DFT results

crystal	space group	system	theory	result
orthorhombic Bi2EuS4	Pnma	-	PBE+U	lattice constant a 12.41 Å; lattice constant b 4.057 Å; lattice constant c 14.72 Å
tetragonal Mn2NaK2F7	I4/mmm	-	PBE+U	lattice constant a 4.225 Å; lattice constant c 21.71 Å
tetragonal YSi2NbO8	I-4m2	-	r2SCAN meta-GGA	lattice constant a 6.679 Å; lattice constant c 5.951 Å; density 4.579 g/cm³; mean distance to the nearest neighbour 1.717 Å
trigonal YLuO3	P3m1	-	DFT (PBEsol)	lattice constant a 3.583 Å; lattice constant c 5.716 Å; density 8.148 g/cm³; mean distance to the nearest neighbour 2.223 Å; shortest distance from Lu to its first shell of neighbours 2.133 Å
trigonal Sn3S4Se2	P3m1	+2.4% (0001) biaxial strain	PBE+D3(BJ)	lattice constant a 3.810 Å; lattice constant c 17.13 Å; density 4.954 g/cm³; mean distance to the nearest neighbour 2.644 Å; shortest distance from S to its first shell of neighbours 2.618 Å; longest distance from S to its first shell of neighbours 2.629 Å
orthorhombic MoZr3N4	Cmmm	12 GPa	DFT (PBEsol)	lattice constant a 6.215 Å; lattice constant b 8.858 Å; lattice constant c 3.152 Å; density 8.146 g/cm³; mean distance to the nearest neighbour 2.208 Å; shortest distance from Zr to its first shell of neighbours 2.202 Å
ZrW2TiSi4	Pmm2	-	DFT-LDA	lattice constant a 2.974 Å; lattice constant b 7.957 Å; lattice constant c 5.128 Å; density 8.471 g/cm³; mean distance to the nearest neighbour 2.572 Å; shortest distance from Zr to its first shell of neighbours 2.719 Å
Zn2SSe	P-4m2	+0.8% biaxial strain in the (110) plane	DFT (PBE)	lattice constant a 3.946 Å; lattice constant c 5.626 Å; density 4.584 g/cm³; mean distance to the nearest neighbour 2.403 Å; shortest distance from Zn to its first shell of neighbours 2.382 Å; longest distance from Zn to its first shell of neighbours 2.466 Å